First-principles data

Formula, Space group, Case, Theory, Remark, Result
Mg2RhAl3, P63/mmc, "(10-10) surface, 13.6 Å film", HSE06, doubtful: it includes the strain energy of another functional's geometry, γ_surf 0.97 J/m^2
ScCa3NSb2, Immm, -, PBEsol, -, average volume per atom 23.6 Å3/atom
Zn4RhIrSi2, -, "slab model of the (11-20) surface, approximately 8 Å thick, with Pt on the outermost Ir sites", HISS, -, workfunction 4.80 eV
Bi4HgZnSr2Ba2, Cm, -, PET-OMat-S+D3(BJ) (machine-learned potential), -, average volume per atom 35.3 Å3/atom